Simulation summary

Task: estimate the DD-r2SCANH with spin-orbit coupling result for monoclinic ordered Ge0.75Si0.25O2 (#14).
Answer: calculated band gap Eg 5.8 eV

Task: estimate the r2SCAN+U result for triclinic Ba3CdFe4(SO4)8 (#1).
Answer: cell volume per atom 14 A^3/atom